transition-state theory on optB88-vdW//r2SCAN+rVV10 (no better than guessing on published processes) run on bare W(110) versus hydroxylated wurtzite ZnO(0001), with 5.6 bridging OH per nm², initial uptake of tetrakis(dimethylamido)hafnium after the inhibitor (dimethylamino)trimethylsilane (100 Pa; a layer with a one-molecule gap in each cell wherever it stays), at 10 Pa precursor (remark: r2SCAN+rVV10 missed its lab check on sticking probabilities; first steps on ideal surfaces, not a film's selectivity; this approach missed its lab check on selectivity; uptake on W(110) may be too high) finished: base-10 logarithm of the uptake rate on W(110) relative to ZnO at 350 °C = 0.0